{"formula": "LuTaCN", "sg": "P4/nmm", "xc": "derived from a sum over the Fermi surface (r²SCAN on LDA's structure, without spin-orbit coupling)", "difference between the highest and the lowest plasma frequency [eV]": 3.71}
{"formula": "ReO2F2", "sg": "P4/mmm", "xc": "r²SCAN+rVV10", "remark": "the magnetic order is undecided", "largest atomic moment [μB]": 0.31, "magnetisation [T]": 0.09, "size of the spin polarisation at Fermi level [%]": 70, "lead of parallel spins over the best other order [meV per magnetic atom]": 0.0}
{"formula": "OsSn2", "sg": "Fm-3m", "xc": "r²SCAN", "volume [Å³ per atom]": 21}
{"formula": "RbAgSe", "sg": "Pnma", "xc": "r²SCAN+rVV10", "density [g/cm³]": 4.05, "energy above competing phases [meV/atom]": 57, "cohesive energy [eV/atom]": 2.98}